First-principles data

Formula  Case  Theory  Remark  Out-of-plane polar cation-anion offset in cation plane 7 [Å]  Out-of-plane polar cation-anion offset in cation plane 8 [Å]
wurtzite Al0.86B0.14N(0001) capacitor with N-terminated MoN(0001) electrodes under short-circuit boundary conditions  film 8 cation planes thick, ordered alloy with zigzag chains of the rarer cation, NiAs-type MoN electrodes strained to fit it, ideal sharp interfaces, uniformly polarized single domain, first plane at the interface the polarization points away from  r2SCAN+rVV10  not checked against measurements; the electrode is strained by up to 6.4%; an electrode reconstructed  0.53  0.56